Calculated properties

AB-type thermal ALD of MoSi2 on silicon-terminated hexagonal MoSi2(10-11) (A = MoI4, B = SiH4), doses: 10 Pa for 2 s then 100 Pa for 10 s, with 5 s purges by a mean-field microkinetic model on r²SCAN+rVV10//rev-vdW-DF2 (worse than guessing on published processes) (remark: this model missed its lab check; growth from the precursor alone may be false; saturation is unsure, as dense layers rebuild the surface; unlimited, CVD-like growth from an endless supply of gas, with solid MoI2 favoured; the amount may depend on the film's assumed reach) -> net growth per cycle (GPC) of Mo at 300 °C 34 atoms/nm², net growth per cycle (GPC) of Si at 300 °C 68 atoms/nm²